DFT results

When a (100)-oriented film of Ta$_4$Cr (approximately 7 Å thick, {210} in cubic notation, with niobium replacing the outermost tantalum) is calculated with SCAN+rVV10, the density of electronic states g(E) within roughly 0.2 eV on either side of the Fermi level is 1.151 states/eV per atom.

When an I atom occupying a S lattice site (I$_{\mathrm{S}}$) (site 1 of 2) in rhombohedral TaS$_2$H (space group R3m, rhombohedral) (substituted fraction x = 1/14) is calculated with rev-vdW-DF2, the substitution energy E$_{sub}$ is 2.0 eV.

When tetragonal InGa$_2$Sn(101) (space group P4/nmm, tetragonal) (film thickness 12.3 Å) is calculated with PET-OMat-S (machine-learned potential), the surface energy per unit area is 0.4 J/m².

When a (11-20) film of Fe6Co (about 10 Å thick ({321} on the underlying cubic axes), with Al for the outermost Fe) is calculated with PBEsol+DMFT, the largest long-lived d-shell local moment in the paramagnetic state is 2.154 μB and the maximum equal-time d-shell moment is 2.546 μB.

We ran PBEsol+U on triclinic ordered Mo$_{0.5}$W$_{1.5}$OsTe$_4$ (space group P1, triclinic) and found that its calculated band gap is 0.4 eV.

We ran HSE06 hybrid DFT on hexagonal Y$_6$MnAs$_2$(10-10) (space group P-62m, hexagonal) (film thickness 20.2 Å) and found that its calculated band gap is 0.0 eV.

We ran HSE12s on orthorhombic RhPt$_2$B(100) (space group Pmmn, orthorhombic) (film thickness 6.9 Å) and found that its vacuum work function is 4.9 eV.

We ran HSE12s on monoclinic Ba$_2$NbN$_3$(001) (space group C2/c, monoclinic) (film thickness 19.7 Å) and found that its E$_{vac}$ − E$_{VBM}$ is 4.2 eV.

We ran r2SCAN meta-GGA on a neutral Sn-on-Sc antisite in Sc6Sn2O (space group P-3m1) (27-atom cell) and found that its greatest distance moved by any host atom is 0.257 angstrom.

When L21 MnCo$_2$Al(110) (film thickness 4.0 Å) is calculated with HSE06 hybrid DFT, the calculated band gap is 0.0 eV.

When a Fe atom occupying a Ga lattice site (Fe$_{\mathrm{Ga}}$) in TlSe-type In$_{0.5}$Ga$_{0.5}$Te (space group I4/mcm, tetragonal) (substituted fraction x = 1/8) is calculated with DFT (PBEsol) (remark: doubtful: the moment doesn't fit the electron count, so bands are partly filled on this k-mesh), the calculated gap between the highest occupied and lowest unoccupied levels is 0.000 eV.

We ran HSE06 hybrid DFT on monoclinic Ge$_2$SnTe$_4$(110) (space group C2/m, monoclinic) (film thickness 3.9 Å) (remark: doubtful) and found that its density of electronic states g(E) within roughly 0.2 eV on either side of the Fermi level is 0.413 states/eV per atom.

We ran vdW-DF-C09 on an Au atom occupying a Rh lattice site (Au$_{\mathrm{Rh}}$) in tetragonal ordered RhGa$_{0.25}$Al$_{0.75}$ (space group P4/mmm, tetragonal) (substituted fraction x = 1/16) and found that its density of electronic states g(E) within roughly 0.4 eV on either side of the Fermi level is 0.452 states/eV per atom.

When tetragonal Rb$_2$AsOF$_5$ (space group I4mm, tetragonal) is calculated with SevenNet-l3i5 (machine-learned potential), the volume per atom is 19 Å3/atom.

We ran SCAN on Ba2CaPd3O6 (space group Fmmm) and found that its calculated largest energy gap near the Fermi level is 1.830 eV and its calculated gap between the highest occupied and lowest unoccupied levels is 1.830 eV.

When LiFeSi$_2$O$_6$ pyroxene(001) (space group C2/c, monoclinic) (film thickness 9.9 Å) is calculated with HSE06 hybrid DFT (remark: not the ground state), the magnetization M is 0.5 Bohr magnetons per atom.

We ran HSE06 hybrid DFT on cubic YCu$_6$O$_8$ (space group Fm-3m, cubic) and found that its density of electronic states g(E) within roughly 0.4 eV on either side of the Fermi level is 0.330 states/eV per atom.

We ran DFT (PBEsol) on a Pd atom occupying a Pt lattice site (Pd$_{\mathrm{Pt}}$) (site 4 of 5) in triclinic Pt$_5$Cu$_3$ (space group P1, triclinic) (substituted fraction x = 1/15) and found that its substitution energy E$_{sub}$ is 0.0 eV.

Experimentally, undoped AlP (zincblende, F-43m) has a band gap of 2.45 eV (298 K, indirect). When Pd substituting for Al in zinc-blende AlP (space group F-43m) (1 in 27) is calculated with DD-r²SCANH (remark: doubtful), the calculated largest energy gap near the Fermi level is 0.995 eV, the calculated gap between the highest occupied and lowest unoccupied levels is 0.995 eV, the net magnetic moment of the simulation cell (spin only) is 3 μB and the largest local spin magnetic moment μ$_{spin}$ is 0.829 μB.

When WMo3P6SbAs (space group Cm) is calculated with r²SCAN+rVV10, the density of electronic states g(E) within roughly 0.4 eV on either side of the Fermi level is 0.194 states/eV per atom.

When tetragonal Sr$_4$MnRe$_3$Si$_4$ (space group I-42m, tetragonal) is calculated with HISS (remark: not the ground state), the calculated band gap is 0.0 eV.

We ran DFT (PBEsol) on a F atom occupying an O lattice site (F$_{\mathrm{O}}$) in cubic Y$_2$Sc$_6$O (space group Fm-3m, cubic) (substituted fraction x = 1/4) (remark: doubtful) and found that its substitution energy E$_{sub}$ is 1.1 eV.

We ran HSE06 hybrid DFT on tetragonal V$_5$CoPt$_4$ (space group P4/mmm, tetragonal) (remark: doubtful: it includes the strain energy of another functional's geometry) and found that its E$_{form}$ is -0.5 eV atom⁻¹.

We ran r²SCAN+rVV10 on trigonal Ti$_2$Co$_3$Ga(10-10) (space group P-3m1, trigonal) (film thickness 10.6 Å) (remark: doubtful) and found that its vacuum work function is 4.2 eV.

We ran HISS on HfZrMoIr (space group F-43m) and found that its density of electronic states g(E) within roughly 0.4 eV on either side of the Fermi level is 0.629 states/eV per atom.

When a Ga atom occupying a C lattice site (Ga$_{\mathrm{C}}$) (site 1 of 3) in monoclinic B$_4$C (tetraboron carbide) (space group Cm, monoclinic) (substituted fraction x = 1/12) is calculated with r2SCAN meta-GGA (remark: doubtful), the substitution energy E$_{sub}$ is 3.9 eV.

We ran r2SCAN meta-GGA on monoclinic LaYLu$_4$N$_6$ (space group C2, monoclinic) and found that its volume per atom is 14 Å3/atom.

Experimentally, undoped CuGaSnSe4 (tetragonal) has a band gap of 1.42 eV. We ran r²SCAN+D3(BJ)-ATM on a Hg atom occupying a Ga lattice site (Hg$_{\mathrm{Ga}}$) in tetragonal CuGaSnSe$_4$ (space group I-4, tetragonal) (substituted fraction x = 1/5) and found that its calculated largest energy gap near the Fermi level is 0.754 eV and its calculated gap between the highest occupied and lowest unoccupied levels is 0.000 eV.

When a neutral S-on-Hg antisite (next to 2 Cl) in K2Hg2SO3Cl4 (space group P21/m) (24-atom cell, from the pure elements) is calculated with r2SCAN meta-GGA, the formation enthalpy is 3.1 eV.

We ran r2SCAN meta-GGA on trigonal SrRu$_2$O$_6$ (space group P-31m, trigonal) and found that its C44 is 39.27 GPa, its VRH Poisson's ratio is 0.330, its longitudinal sound speed in the polycrystalline material is 5.489 km/s, its transverse elastic wave velocity in the polycrystal is 2.765 km/s and its θ$_D$ from elastic constants is 386.2 K.

When orthorhombic ordered Rb$_{0.5}$K$_{0.5}$C(010) (space group Pnma, orthorhombic) (film thickness 8.6 Å) is calculated with HSE06 hybrid DFT, the CBM depth below vacuum is 0.7 eV.

We ran DFT (PBEsol) on a neutral Ir vacancy in W2IrCo (space group P4/mmm) (32-atom cell) and found that its density of electronic states g(E) within roughly 0.4 eV on either side of the Fermi level is 0.746 states/eV per atom.